DFT results

compound, symmetry, case, functional, remark, engineering strain at the peak of the tensile stress–strain curve [%]
TaN, P-6m2, "WC-type structure, in tension along [10-11], other stresses relaxed", RPBE, not checked against measurements, 11.3